Calculated properties

With PET-MAD-S 1.6 (machine-learned potential), we obtain for AsP2S6 in P-31m (remark: doubtful: it includes the strain energy of another functional's geometry) an energy of mixing from AsS2 and PS2 in the P-3m1 structure of -21.30 meV/atom.
Calculations on As2PS6 in P-31m with HSE06+D3(BJ) (remark: doubtful: it includes the strain energy of another functional's geometry) yield an energy of mixing from AsS2 and PS2 in the P-3m1 structure of -43.45 meV/atom.